{"formula": "AsMgRu", "sg": "Pnma, orthorhombic", "case": "neutral interstitial nitrogen atom, 24-atom host supercell, chemical potentials taken from the elemental phases", "xc": "r2SCAN-L", "remark": "doubtful: it includes the strain energy of another functional's geometry", "formation energy E_f [eV]": 1.08}